Computed values

| crystal | space group | theory | remark | bulk modulus B$_0$ [GPa] |
|---|---|---|---|---|
| Mg$_3$Te$_2$Se | Immm | hybrid DFT (HSE06) | - | 54 |
| Bi3Te2Se2 | C2/m | GFN1-xTB (tight binding) | doubtful: it relaxed to a cell whose proportions differ from the given one's by over 8% | 58 |
| Y6Ga2Se9S3 | P1 | MACE-MPA-0 (machine-learned potential) | - | 51 |
| NbTa6W2 | Immm | MACE-MPA-0 (machine-learned potential) | - | 232 |
| Cd$_5$S$_2$Te$_3$ | Imm2 | DFT (PBEsol) | - | 47 |
| SrYO4 | C2/m | SevenNet-l3i5 (machine-learned potential) | - | 68 |
| BaPbAl4O8 | Pm | DFT (r2SCAN) | - | 82 |
| Na$_3$CrO$_4$ | I-42m | DFT (PBEsol) | - | 50 |
| Fe$_5$Co$_2$Rh | I4/mmm | DFT (PBEsol) | - | 214 |
| GdScSb | P4/nmm | MACE-MPA-0 (machine-learned potential) | - | 69 |
| AgAl$_4$InSe$_8$ | P-42m | DFT (PBEsol) | - | 37 |
| In$_5$Ga$_2$PSb$_6$ | R3m | SevenNet-l3i5+D3(BJ) (machine-learned potential) | - | 39 |
| BaPtTeO$_6$ | P312 | SevenNet-l3i5 (machine-learned potential) | - | 89 |
| Ti$_3$Ru$_4$Al | Pmmm | MACE-MPA-0 (machine-learned potential) | - | 232 |
| CsRb$_2$Ag$_3$P$_2$ | R-3m | hybrid DFT (HSE06) | - | 23 |
| Ti$_2$MoMn$_3$ | P4/mmm | DFT (PBEsol) | - | 224 |
| BaInGa$_2$Ge | C2 | MACE-MPA-0 (machine-learned potential) | doubtful: it relaxed to a cell whose proportions differ from the given one's by over 8% | 41 |
| Rb$_2$TiBr$_2$Cl$_4$ | I4/mmm | DFT (PBEsol) | - | 14 |
| Hg$_5$Se$_2$Te$_3$ | I-4m2 | DFT (PBEsol) | - | 46 |
| Fe4Co3Pd | I4/mmm | PET-OMat-S (machine-learned potential) | - | 173 |
| SnGePb3Si3 | Cm | PET-OMAD-S (machine-learned potential) | - | 46 |
| Au3AgCu2 | P4/mmm | EAM (force field) | - | 131 |
| Cs3KNiO4 | Cm | PET-OMat-S (machine-learned potential) | - | 21 |
| V$_{15}$W | Cmmm | PET-MAD-S 1.6 (machine-learned potential) | - | 131 |
| Ge$_4$SSe$_3$ | Pm | rev-vdW-DF2 | - | 29 |
| Rb$_2$AuCl | R-3m | PET-MAD-S 1.6 (machine-learned potential) | - | 13 |
| Cs$_2$MgCrH$_6$ | P-3m1 | SevenNet-l3i5 (machine-learned potential) | - | 14 |
| Sc5Pt4Zn | P4/mmm | PET-OMat-S (machine-learned potential) | - | 118 |
| In$_3$Se$_4$ | P-43m | hybrid DFT (HSE06) | - | 27 |
| SrCa$_2$Ga$_2$ | I4/mmm | PET-MAD-S 1.6 (machine-learned potential) | - | 32 |
| YSc$_2$S$_3$ | P-3m1 | SevenNet-0 (machine-learned potential) | - | 91 |
| CrPt$_7$ | Fm-3m | DFT (PBEsol) | - | 269 |